HSE06 ΔSCF on r²SCAN+rVV10 geometries run on bare monoclinic HfO2(001), F atom (in F4Mo; bonded to Mo, and to 2 Hf of the surface) of reacted MoF6 (split into F4Mo (on Hf and O) and 2 × F (on Hf)), coverage 0.95 per nm² (remark: its lab check passed, but had no case like this; the surface is metastable, as it has a lower form; other products may be lower) finished: core-level F 1s binding energy (from the vacuum level of the adsorbate-free surface, calibrated to one measured line) = 691.55 eV
HSE06 ΔSCF on r²SCAN+rVV10 geometries run on bare β-Si3N4(0001), F atom (in F4Mo; bonded to Mo; F-Mo 1.82 Å) of reacted MoF6 (split into F3Mo (on N) and 3 × F (on Si)), coverage 0.67 per nm² (remark: its lab check passed, but had no case like this; the surface is metastable, as it has a lower form; other products may be lower; less sure, as electrons probably drifted into a level that the hole pulls down) finished: core-level F 1s binding energy (from the vacuum level of the adsorbate-free surface, calibrated to one measured line) = 691.87 eV